Compound & Space group & Method & Result \\
\hline
hexagonal LaB2N3 & P6_3/mcm, hexagonal & r²SCAN & high-frequency dielectric constant ε_∞ 5.53; minimum optical phonon frequency at q = 0 -77 cm-1; maximum zone-center phonon frequency with LO-TO splitting 1340 cm-1 \\
orthorhombic PO2 & Pnma, orthorhombic & HSE06 & high-frequency dielectric constant ε_∞ 2.76; minimum optical phonon frequency at q = 0 62 cm-1; maximum zone-center phonon frequency with LO-TO splitting 1348 cm-1 \\
KNa3(SO4)2 & P-3m1 & r²SCAN & high-frequency dielectric constant ε_∞ 2.27 \\
RbCaRhH6 & F-43m & r²SCAN & high-frequency dielectric constant ε_∞ 3.53; minimum optical phonon frequency at q = 0 97 cm-1; maximum zone-center phonon frequency with LO-TO splitting 1897 cm-1; average polar-mode frequency ⟨ω⟩ 101 cm-1 \\